Computed values

compound  space group  case  theory  remark  result
4H-carborundum  -  4H polytype, carbon h site  hybrid DFT (HSE06)  -  on-site force constant of C (softest direction) 25.8 eV/Å²; on-site force constant of C (intermediate direction) 26.3 eV/Å²; on-site force constant of C (stiffest direction) 26.3 eV/Å²
rutile GeO2  P42/mnm  C on O's site, neutral  DFT (r2SCAN)  -  on-site force constant of C (softest direction) 9.8 eV/Å²; on-site force constant of C (intermediate direction) 22.4 eV/Å²; on-site force constant of C (stiffest direction) 35.7 eV/Å²
aluminium antimonide  -  C(Sb), net charge -1 e  DFT (r2SCAN)  -  on-site force constant of C (in any direction) 12.9 eV/Å²
β-gallium sesquioxide  C2/m  C(O), threefold-coordinated O site with two tetrahedral Ga neighbors, neutral charge state, C relaxed off-center  DFT (r2SCAN)  -  on-site force constant of C (softest direction) 14.4 eV/Å²; on-site force constant of C (intermediate direction) 25.1 eV/Å²; on-site force constant of C (stiffest direction) 27.1 eV/Å²
monoclinic hafnium(IV) oxide  P21/c  C(Hf), neutral charge state, relaxed off-site C, interstitial-vacancy-like configuration  hybrid DFT (HSE06)  -  on-site force constant of C (softest direction) 25.1 eV/Å²; on-site force constant of C (intermediate direction) 67.3 eV/Å²; on-site force constant of C (stiffest direction) 83.1 eV/Å²
gallium monoarsenide  -  C(Ga), uncharged, spin magnetic moment 1 μ_B  DFT (r2SCAN)  -  on-site force constant of C (softest direction) 7.4 eV/Å²; on-site force constant of C (intermediate direction) 7.4 eV/Å²; on-site force constant of C (stiffest direction) 8.8 eV/Å²
indium monoarsenide  -  C(As), net charge -1 e  DFT (r2SCAN)  the host's gap nearly or wholly closes in this functional  on-site force constant of C (in any direction) 11.8 eV/Å²
zinc-blende GaP  F-43m  C on Ga's site, charge -1, C relaxed off the site  hybrid DFT (HSE06)  from a small supercell, whose images affect the defect strongly  on-site force constant of C (softest direction) 4.2 eV/Å²; on-site force constant of C (intermediate direction) 23.2 eV/Å²; on-site force constant of C (stiffest direction) 23.2 eV/Å²
bixbyite diindium trioxide  Ia-3  C(O), defect charge -1, spin magnetic moment 1 μ_B  hybrid DFT (HSE06)  -  on-site force constant of C (softest direction) 8.3 eV/Å²; on-site force constant of C (intermediate direction) 13.5 eV/Å²; on-site force constant of C (stiffest direction) 22.6 eV/Å²
aluminium arsenide  -  C(As), net charge -1 e  hybrid DFT (HSE06)  -  on-site force constant of C (in any direction) 15.2 eV/Å²
alpha-aluminum(III) oxide  R-3c  C(Al), neutral, off-center C, 1 unpaired electron  DFT (r2SCAN)  -  on-site force constant of C (softest direction) 14.9 eV/Å²; on-site force constant of C (intermediate direction) 39.0 eV/Å²; on-site force constant of C (stiffest direction) 39.0 eV/Å²
β-trisilicon tetranitride  -  C(N), N position 2c on the triad axis, defect with net charge -1  DFT (r2SCAN)  -  on-site force constant of C (softest direction) 8.5 eV/Å²; on-site force constant of C (intermediate direction) 46.6 eV/Å²; on-site force constant of C (stiffest direction) 46.6 eV/Å²
gallium(III) antimonide  -  C(Sb), net charge -1 e  DFT-PBEsol  the host's gap nearly or wholly closes in this functional  on-site force constant of C (in any direction) 12.2 eV/Å²